Computed values

When the (110) surface plane of Ti (titanium) (Fm-3m) (18.6 Å film) is calculated with GGA-PBE, the work function φ is 3.4 eV. When Ti (P63/mmc) is measured, the work function is 4.33 eV (clean surface in vacuum).

When the Ti2CN(100) surface (Pmmn) (7.5 Å film) is calculated with GGA-PBEsol, the work function φ is 3.7 eV.

We ran r2SCAN meta-GGA on the FeB-type PtY(001) surface (11.0 Å film) and found that its work function φ is 3.2 eV.

We ran GGA-PBE on the AuPt(11-20) surface (P-6m2) (5.6 Å film) and found that its work function φ is 5.2 eV.

When the TaCrN2(010) surface (Cm) (6.2 Å film) is calculated with r2SCAN meta-GGA (remark: not the ground state; doubtful), the work function φ is 3.3 eV.

When a slab cut parallel to the (0001) plane of Ag (silver) (about 7 Å thick, with Cu for the outermost Ag) is calculated with WC (remark: doubtful), the work function φ is 4.8 eV.

We ran GGA-PBE on the (001) surface of PtNi2 (Immm) (7.7 Å film) and found that its work function φ is 4.0 eV.

When the Mo4Nb3(001) surface (C2/m) (21.3 Å film) is calculated with GGA-PBE, the work function φ is 3.6 eV.

When the (110) surface of AuIn4 (Ccce) (11.1 Å film) is calculated with GGA-PBEsol, the work function φ is 4.1 eV.

When the Ni5Pd(001) surface (P2/m) (12.2 Å film) is calculated with vdW-DF-cx, the work function φ is 5.1 eV.

We ran DFT-LDA on a neutral Se vacancy (next to 2 Bi and 4 Sb) in a sheet of Bi3Sb3Se4Te5 (30-atom cell) (remark: doubtful) and found that its work function φ is 4.5 eV.

We ran GGA-PBE on a (110) film of Sn (about 10 Å thick, with In for the outermost Sn) and found that its work function φ is 3.8 eV.